HSE06 ΔSCF on r²SCAN+rVV10 geometries predicts that a C atom (in C5HF6O2; bonded to 3 F and C; one of 2 alike) of reacted hexafluoroacetylacetone (enol) (split into C5HF6O2 (on Hf) and H (on O)) on surface-hydroxylated m-HfO₂(001) (7.6 OH_br/nm²) (at a coverage of 0.95/nm²) (remark: its lab check passed, but had no case like this; other products may be lower) has a core-level C 1s binding energy (from the vacuum level of the adsorbate-free surface, calibrated to one measured line) of 297.62 eV.

RPBE//rev-vdW-DF2 predicts that the reaction Co(acac)2* → Co(CH3C(O)CHC(CH2)O)(acac)* + H* on Co/Si-terminated CoSi(100) precovered with 2.6 N(CH3)2 per nm² (1.56 nm² cell, acac: acetylacetonate) (remark: the reactant is unbound in this method, so this means little) has an activation barrier from the adsorbed reactant of 1.52 eV.